DFT results

HSE06 run on 2H-WSe₂, nitrogen substitutional on selenium (NSe), total magnetic moment 1 μB for q = 0 and 0 μB for q = -1 (remark: such barriers missed their lab check, and real ones can be far lower) finished: nonradiative hole capture barrier in the Marcus approximation, charge state -1 before capture = 0.82 eV